First-principles data

Formula  Case  Theory  Remark  Calculated E<sub>g</sub>(Γ) before the molecule arrives [eV]  Calculated E<sub>g</sub>(Γ) of the cell in the reactant complex [eV]  Calculated transition-state band gap at Γ [eV]  Calculated cell bandgap at the Γ point after the reaction [eV]
porous carbon-doped oxide (SiCOH) with a methyl-to-silicon ratio of 2:3 (Si<sub>27</sub>C<sub>18</sub>O<sub>45</sub>H<sub>54</sub> supercell)  reaction Si-CH3 + H2O → Si-OH + CH4 of one molecule with one Si-CH3 bond, one typical bond, r = 1.84 Å, θ(Si–C–X) = 111°/111°/111°, nearest neighbors of attacked Si: 3 O and 1 C, of leaving C: 3 H and 1 Si  PBE0-D3(BJ) on r2SCAN+rVV10 geometries  the glass is a bond-switching model  7.82  7.57  7.25  7.88